{"formula": "adsorbed NO on Si-terminated CoSi₂(111)", "xc": "detailed balance with unit sticking on optB88-vdW//rev-vdW-DF2", "remark": "the same calculation in rev-vdW-DF2 missed its lab check on binding energies", "common logarithm of the desorption rate coefficient k_des in s⁻¹ at 200 °C": -0.8, "common logarithm of the desorption rate coefficient k_des in s⁻¹ at 300 °C": 2.3, "common logarithm of the desorption rate coefficient k_des in s⁻¹ at 400 °C": 4.4}
{"formula": "Cl solute at the (10-12)[1-210] symmetrical tilt grain boundary in hcp Ru", "case": "one solute atom per 0.69 nm²", "xc": "r²SCAN", "remark": "not checked against measurements", "E_seg^FS (substitutional site in bulk Ru → as-cleaved surface site, negative = bound) [eV]": -5.30}
{"formula": "amorphous InGaZnO₄ with a low mass density of 5.24 g cm⁻³", "case": "O atom (bonded to 2 Ga and 1 Zn at 1.86 to 1.96 Å), defect-free, quenched sample 8", "xc": "r²SCAN", "remark": "such values missed their lab check; a learned potential made the glass", "C_Q (e²qQ/h) of ¹⁷O [MHz]": 4.94, "quadrupolar asymmetry": 0.60}
{"formula": "CH₃CH₂C/C49-TiSi₂(021) (Si-terminated, a < c < b)", "xc": "rev-vdW-DF2", "remark": "this method missed its lab check", "E_form using CH₄ gas and H₂ gas as references [eV]": 1.91}